1. orthorhombic ordered Pd3Te0.5Se0.5 (space group Amm2): r²SCAN reflectance at a wavelength of 450 nm 52 %, reflectance at a wavelength of 550 nm 51 %, reflectance at a wavelength of 633 nm 55 %, reflectance at a wavelength of 650 nm 56 %
2. monoclinic Sr2CuB2O6 (space group C2/m): r²SCAN modulus of elasticity in shear 32.3 GPa, Young's modulus of elasticity 85.3 GPa, Poisson's ratio ν 0.32, density ρ 4.52 g/cm^3, B 60.5 GPa, AU 5.0
3. tetragonal Pd2YO4 (space group I41/a): r²SCAN (remark: metallic, and in good metals electrons carry most of the heat) electronic contribution to the thermal conductivity at 300 K (Wiedemann–Franz law) 22 W/m·K, bulk/shear modulus ratio 2.62, longitudinal acoustic velocity 6.00 km s⁻¹, vt 3.02 km s⁻¹, average sound velocity 3.38 km s⁻¹, Debye temperature 442 K, minimum lattice thermal conductivity 1.3 W/m·K
4. Pb2(IO3)(PO4) (space group P21/c): r²SCAN mean atoms-in-molecules (AIM) basin volume for Pb 21.7 Å^3, mean atoms-in-molecules (AIM) basin volume for P 2.8 Å^3, mean atoms-in-molecules (AIM) basin volume for I 15.3 Å^3, mean atoms-in-molecules (AIM) basin volume for O 14.9 Å^3
5. hexagonal Ti4AsN3 (space group P63/mmc): r²SCAN σ_abs/V for a small spherical nanoparticle in water at λ = 400–700 nm 23 μm²/μm³, σ_abs/V for a small spherical nanoparticle in water at λ = 700–1350 nm 3.2 μm²/μm³
6. C13H16N4O2 (space group P21212): r2SCAN+rVV10 atomic volume 8.7 Å3/atom
7. hexagonal Ir6RuMn (space group P-6m2): r2SCAN with spin–orbit coupling anisotropy constant K 1.46 MJ/m³, E_MAE 1.0 meV per magnetic atom
8. tetragonal Bi2SrSb (space group P4/mmm): r2SCAN+rVV10 n(Sb 5p) per atom summed over filled states 3.6, DOS-weighted average of E − EF over occupied Sb 5p states -2.46 eV
9. monoclinic Au2PtMgO4 (space group P2/m): r²SCAN mean atoms-in-molecules (AIM) basin volume for Mg 4.6 Å^3, mean atoms-in-molecules (AIM) basin volume for Pt 12.7 Å^3, mean atoms-in-molecules (AIM) basin volume for Au 20.0 Å^3, mean atoms-in-molecules (AIM) basin volume for O 11.2 Å^3
10. LaCuGa3 (space group I4mm): r²SCAN ρλ product along the least favorable axis 21.6 ×10⁻¹⁶ Ω m²
11. monoclinic Sn2InMg3 (space group C2/c): r²SCAN mean atoms-in-molecules (AIM) basin volume for Mg 8.5 Å^3, mean atoms-in-molecules (AIM) basin volume for In 36.1 Å^3, mean atoms-in-molecules (AIM) basin volume for Sn 41.6 Å^3
12. Rh6AuGa5 (space group Cmmm): r²SCAN real part of the dielectric function at 633 nm 3.1, imaginary part of the dielectric constant at a wavelength of 633 nm 19